crystal; case; method; remark; result
amorphous Sb39S34Se27; -; r2SCAN+rVV10; a learned potential made the glass; static dielectric constant κ 24.9
a-HfSiO₄; Gd atom occupying a Hf site (GdHf); HSE06; "this method missed its lab check; a learned potential made the glass"; standard deviation over sites of the vertical charge transition level above the VBM, charge 0 to -1 0.30 eV